Calculated properties

Q: What does PBEsol+D3 give for SrLa2Te2F4 [I4/mmm]?
A: The hole effective mass (harmonic mean over directions) is 0.416 m_0.

Task: estimate the DFT (PBEsol) result for Hg3Zn3Se5Te [P3m1].
Answer: lowest q = 0 optical phonon frequency ν_opt (minus sign if imaginary) 18.24 cm-1